First-principles data

compound	method	remark	log10 k$_{f}$(200 °C) in s⁻¹	log10 k$_{f}$(300 °C) in s⁻¹	log10 k$_{f}$(400 °C) in s⁻¹	300 °C reverse rate constant per site at unit coverages, log10(k/s⁻¹)
the reaction Ru(CH3)Cl(CO)3* → RuCl(CO)3* + CH3* on Ru(0001)	harmonic transition-state theory on RPBE//rev-vdW-DF2	no saddle, as the path falls straight to the products	10.3	10.6	10.9	5.4